With r2SCANh, we obtain for Bi₃GaSi₆O₁₈ [P3, No. 143] a calculated VBM–CBM gap of 4.4 eV. With DD-r2SCANH with spin-orbit coupling, we obtain for perovskite BiInO₃ [Pna2₁, No. 33] a calculated VBM–CBM gap of 4.3 eV.